Calculated properties

Task: estimate the r²SCAN+rVV10 result for a neutral Na-on-Li antisite defect in ordered Na0.5Li0.5AlO2 [C2/m, monoclinic] (32-atom cell, μi = μi(pure element)) (remark: doubtful: it includes the strain energy of another functional's geometry).
Answer: formation energy E_f 0.56 eV

Task: estimate the GGA-PBE result for neutral interstitial H in ordered KTa0.5Nb0.5O3 [P4/mmm, tetragonal] (30-atom cell, μi = μi(pure element)) (remark: doubtful: it includes the strain energy of another functional's geometry).
Answer: formation energy E_f 3.40 eV

Q: What does PET-OMat-S (machine-learned potential) give for a neutral vacant Ga site (site 1 of 3) in ordered Ga1.5Al0.5O3 [R3, rhombohedral] (40-atom cell, μi = μi(pure element))?
A: The formation energy E_f is 8.38 eV.

Q: What does GGA-PBE give for Cd1 Pb1 Te2 [R-3m, rhombohedral]?
A: The formation enthalpy is -0.36 eV/atom.

Q: What does r²SCAN give for O2 Zr1(100) surface [P42/nmc, tetragonal] (9.0 Å slab)?
A: The E_vac − E_VBM is 5.32 eV.

Q: What does PBE0@PBE give for ordered Hf0.5Zr0.5O2(010) surface [Pc, monoclinic] (15.9 Å slab)?
A: The calculated band-gap energy is 6.41 eV.

Task: estimate the SevenNet-l3i5 (machine-learned potential) result for a Bi-on-Mo substitution (site 1 of 3) in Mo1 N2 Ti1 [P-6, hexagonal] (1 of 9 replaced).
Answer: energy of substitution 4.30 eV

Q: What does r²SCAN give for a S-on-P substitution in B3 N2 P1 [P3m1, trigonal] (1 of 4 replaced)?
A: The N(E) within ~0.4 eV of EF is 0.085 states/eV per atom.